amorphous oxide of In and Ga in the atomic ratio 1:2, O atom (bonded to 2 In and 2 Ga; to 2 In and 1 Ga without the defect; 2.70 Å from the defect) at interstitial H (charge -1; as a hydroxyl; nearest metals Ga at 2.4 Å, Ga at 2.6 Å, In at 2.7 Å, Ga at 2.9 Å and In at 2.9 Å) by HSE06 on r²SCAN geometries (remark: such values missed their lab check; a learned potential made the glass; metals trap two of the electrons, and in HSE06 such forms are almost never as stable as charge +1; includes a lasting rearrangement of the glass) -> ¹⁷O quadrupolar coupling constant C_Q -4.34 MHz
amorphous indium gallium zinc oxide with an atomic ratio of In:Ga:Zn = 1:4:1, O atom (bonded to 3 Ga; 2.85 Å from the defect) at an O vacancy (charge +2; the missing O was bonded to 3 Ga; nearest metals Ga at 2.4 Å, Ga at 2.8 Å, Ga at 2.9 Å, Ga at 3.2 Å and Ga at 3.3 Å) by r²SCAN (remark: such values missed their lab check; a learned potential made the glass; includes a lasting rearrangement of the glass) -> ¹⁷O quadrupolar coupling constant C_Q 4.76 MHz, EFG asymmetry parameter η 0.38
amorphous Ga-Zn oxide (Ga:Zn = 1:1), O atom (bonded to 1 Ga and 2 Zn; 3.68 Å from the defect) at interstitial H (charge -1; as a hydroxyl; nearest metals Zn at 2.4 Å, Zn at 2.4 Å, Zn at 2.5 Å, Zn at 2.6 Å and Ga at 2.7 Å) by LAK on r²SCAN geometries (remark: such values missed their lab check; a learned potential made the glass; metals trap two of the electrons; includes a lasting rearrangement of the glass) -> ¹⁷O quadrupolar coupling constant C_Q 3.68 MHz